Simulation summary

N$_{3}$S$_{4}$Br [Cmcm, no. 63] by r2SCAN+D4 -> volume 20.7 Å³/atom